DFT results

Q: What does PET-OMat-S (machine-learned potential) give for Ga2CS (R3m)?
A: The bulk modulus is 81 GPa.

Q: What does MACE-MPA-0 (machine-learned potential) give for AlY₄N₅ (R-3m)?
A: The bulk modulus is 167 GPa.